Computed values

Calculations on the etch step (*Si)2(*SiF)Si• + CCl4(g) → (*Si)2(*SiF)SiCl + CCl3(g) (the dangling bond taking Cl from CCl4) on silicon (100)-(2×1) with a single fluorine on each dimer atom (1.18 nm² cell) with r2SCAN+rVV10 yield a length of the new Si-Cl bond in the product of 2.06 Å.